Calculated properties

gaseous MgH(NiPr2)⁻, doublet, anion of: (diisopropylamido)hydridomagnesium by ωB97X-D3(BJ) (remark: the ion is at best metastable) -> centre-to-ligand Mg–H distance 1.789 angstrom, Mg–N separation 1.988 angstrom, H–Mg–N angle 115 deg